{"formula": "cubic Sc2O3", "sg": "Ia-3", "case": "N on O's site next to Zr on Sc's site, in its lowest form at each charge", "xc": "DD-r²SCAN", "remark": "its two charges lie on unlike sites or axes; not checked against measurements", "transition level above valence band (0/-2) [eV]": 6.12, "pressure coefficient of the transition level's height above the valence band (0/-2) [meV/GPa]": 19, "pressure coefficient of the transition level's depth below the conduction band (0/-2) [meV/GPa]": -11}
{"formula": "diamond cubic silicon", "sg": "#227", "case": "C_i–Sb_Si center, spin-polarized, total moment 0 μB at charge state +1 and 1 μB at charge state 0", "xc": "HISS", "remark": "this method missed its lab check", "transition level above valence band (+1/0) [eV]": 0.88, "transition level below conduction band (+1/0) [eV]": 0.54}
{"formula": "zinc-blende InP", "sg": "F-43m", "case": "Ag on In's site, in its lowest form at each charge", "xc": "r²SCAN", "transition level above valence band (-1/-2) [eV]": 0.52, "pressure coefficient of the transition level's height above the valence band (-1/-2) [meV/GPa]": 10, "pressure coefficient of the transition level's depth below the conduction band (-1/-2) [meV/GPa]": 75}
{"formula": "α-aluminum oxide", "case": "V_O–Y_Al center, spin-polarized, total moment 1 μB at charge state +3 and 0 μB at charge state +2", "xc": "r²SCAN", "remark": "one charge would lose its carrier to a band; this method missed its lab check", "transition level above valence band (+3/+2) [eV]": -0.38, "transition level below conduction band (+3/+2) [eV]": 7.53}
{"formula": "one excess Ti atom in organosilicate low-k dielectric (SiCOH) with 1/4 of bridges as CH2", "case": "cell average, taking the minimum-energy configuration from each cell", "xc": "r²SCAN+rVV10 on r²SCAN geometries", "remark": "not checked against measurements; the glass is a bond-switching model", "transition level above valence band (+2/+1) [eV]": 1.65, "transition level above valence band (+1/0) [eV]": 3.29}
{"formula": "Zn2SnO4", "sg": "P4122", "case": "B on Sn's site", "xc": "HSE", "remark": "the host's gap may be too narrow; not checked against measurements", "transition level above valence band (+2/+1) [eV]": 0.95, "transition level below conduction band (+2/+1) [eV]": 2.36}
{"formula": "Al adatom, S side, on free-standing monolayer Janus 2H-MoSSe", "xc": "r²SCAN+rVV10", "remark": "depends on the cell's size; a carrier spreads over the cell; such values missed their lab check", "transition level above valence band (+1/0) [eV]": 1.26, "transition level below conduction band (+1/0) [eV]": 0.41, "transition level relative to the vacuum level (+1/0) [eV]": -4.62}
{"formula": "stibnite antimony sulfide", "sg": "#62", "case": "vanadium at the Sb position, 4c Wyckoff site, 5 S neighbors, mean distance 2.70 Å", "xc": "G0W0@r²SCAN + r²SCAN+rVV10 relaxation energies", "remark": "less sure for a partly filled d or f shell; not converged with the cell's size; not checked against measurements", "transition level above valence band (+2/+1) [eV]": 0.66}
{"formula": "rhombohedral BTO", "case": "Pt_Ba center", "xc": "r²SCAN with HSE06 band edges", "remark": "spin-orbit coupling matters here, and is left out; less sure for a partly filled d or f shell; a charge may not be stable; the host's gap is unsure", "transition level above valence band (+2/+1) [eV]": 1.57, "transition level below conduction band (+2/+1) [eV]": 2.39, "transition level above valence band (+1/0) [eV]": 1.74, "transition level below conduction band (+1/0) [eV]": 2.21}
{"formula": "monoclinic hafnia", "case": "Al_Hf–Al_Hf center, spin-polarized, total moment 2 μB at charge state +2 and 1 μB at charge state +1", "xc": "HISS", "remark": "the same atoms are lower as another defect; the host itself traps this carrier about as well; this method missed its lab check", "transition level above valence band (+2/+1) [eV]": 0.92, "transition level below conduction band (+2/+1) [eV]": 5.65}
{"formula": "interstitial Mo inside the layer in free-standing monolayer MoSi2N4", "xc": "dielectric-dependent range-separated hybrid r²SCAN", "remark": "the same atoms are lower as another defect; such values missed their lab check", "transition level above valence band (+1/0) [eV]": 0.98, "transition level below conduction band (+1/0) [eV]": 1.87, "transition level relative to the vacuum level (+1/0) [eV]": -5.04}
{"formula": "HZO", "sg": "#7", "case": "Sr_Hf–La_Zr center, atomically ordered alloy, global-minimum geometry for each charge state q", "xc": "r²SCAN", "remark": "the pair may not be bound; its two charges lie on unlike sites or axes; not checked against measurements", "transition level above valence band (-1/-3) [eV]": 0.62, "pressure coefficient of the transition level's height above the valence band (-1/-3) [meV/GPa]": 5, "pressure coefficient of the transition level's depth below the conduction band (-1/-3) [meV/GPa]": 8}